Calculated properties

Calculations on one impact of a neutral 75 eV Ar atom on reconstructed bare β-Si3N4(0001) (normal impact, 0.1 Å off the highest Si site, straight-line path 0.10 Å from an Si 0.6 Å beneath the top and 1.66 Å from an N at the top, slab temperature 0 K) with r2SCAN molecular dynamics (remark: the slab is thin for this impact; one trajectory, not a mean) yield a maximum depth d_max of Ar below the topmost host atom (negative above it) of -0.18 Å.
With r2SCAN molecular dynamics, we obtain for one impact of a neutral 15 eV Ar atom on tungsten (110) after deposition of 14.2 O per nm² onto the bare surface (incident along the normal, on a line that passes 1.43 Å from O 1.2 Å above the top and 1.75 Å from O 1.2 Å above the top, slab at 0 K) (remark: one trajectory, not a mean) a maximum depth d_max of Ar below the topmost host atom (negative above it) of -1.62 Å, a minimum projectile–O distance along the trajectory of 1.96 Å, a minimum projectile–W distance along the trajectory of 1.99 Å, a maximum W recoil energy in the slab of 0.85 eV and a maximum O recoil energy in the slab of 1.41 eV.
With r2SCAN molecular dynamics, we obtain for one impact of a neutral 25 eV Ar atom on F-exchanged α-quartz SiO2(0001) (9.7 geminal silanols per nm², 9.7 OH→F exchanges per nm²) (perpendicular incidence, target point 0.1 Å from the highest Si, line 0.91 Å from F lying 1.3 Å above the top and 0.10 Å from Si lying at the top, substrate at 0 K) (remark: one trajectory, not a mean) a maximum depth d_max of Ar below the topmost host atom (negative above it) of -1.29 Å, a minimum projectile–F distance along the trajectory of 1.67 Å, a minimum projectile–O distance along the trajectory of 2.30 Å and a minimum projectile–Si distance along the trajectory of 1.82 Å.
With r2SCAN molecular dynamics, we obtain for one impact of a neutral 15 eV Ar atom on ML WS2 (normal incidence, impact line 0.49 Å from a top S atom and 1.42 Å from a W atom 1.6 Å below the top, slab at 0 K) (remark: one trajectory, not a mean) a maximum depth d_max of Ar below the topmost host atom (negative above it) of -1.12 Å, a minimum projectile–S distance along the trajectory of 1.83 Å, a minimum projectile–W distance along the trajectory of 2.95 Å, a maximum S recoil energy in the slab of 4.32 eV and a maximum W recoil energy in the slab of 2.17 eV.
Calculations on one impact of a neutral 50 eV Ar atom on fluorinated (-111) surface of monoclinic HfO2 with 18.3 fluorine atoms per square nanometer (perpendicular incidence, target point 0.1 Å from the highest Hf, line 0.54 Å from F lying 1.8 Å above the top and 0.10 Å from Hf lying at the top, substrate at 0 K) with r2SCAN molecular dynamics (remark: one trajectory, not a mean) yield a maximum depth d_max of Ar below the topmost host atom (negative above it) of -1.54 Å, a minimum projectile–F distance along the trajectory of 1.37 Å, a minimum projectile–Hf distance along the trajectory of 1.89 Å and a minimum projectile–O distance along the trajectory of 1.98 Å.
With r2SCAN molecular dynamics, we obtain for one impact of a neutral 35 eV Ar atom on Cl-terminated Si0.5Ge0.5(100)-(2×1) (one Cl per dimer atom) (perpendicular incidence, target point 0.1 Å from the highest Si, line 0.64 Å from Cl lying 1.9 Å above the top and 0.10 Å from Si lying at the top, substrate at 0 K) (remark: the slab is thin for this impact; one trajectory, not a mean) a maximum depth d_max of Ar below the topmost host atom (negative above it) of -1.66 Å.